First-principles data

Formula	Case	Functional	Remark	Result
a Ga vacancy near the interface of SiO2 on the polar faces of Al0.25Ga0.75N	3.9 Å into the Al0.25Ga0.75N from interface 2, the N face, (000-1), of Al0.25Ga0.75N against SiO2, at a site bonded to 4 N	HSE06	one site in one model; the defect moves or rebonds away from this site; not converged with the cell's size; this method missed its lab check	transition level above valence band of Al0.25Ga0.75N (+3/+2) 1.13 eV; transition level below conduction band of Al0.25Ga0.75N (+3/+2) 2.59 eV; transition level above valence band of amorphous SiO2 (+3/+2) 2.06 eV; transition level below conduction band of amorphous SiO2 (+3/+2) 5.41 eV
nitrogen-vacancy–hydrogen complex near the interface of Si₃N₄-capped polar Al₀.₂₅Ga₀.₇₅N	interface 2, Al₀.₂₅Ga₀.₇₅N (0001̄) (N face)/amorphous Si₃N₄, d = 1.4 Å into the Si₃N₄	r2SCAN	one site in one model; one charge is only metastable; the same calculation in HSE06 missed its lab check	transition level above valence band of Al0.25Ga0.75N (+1/0) 0.17 eV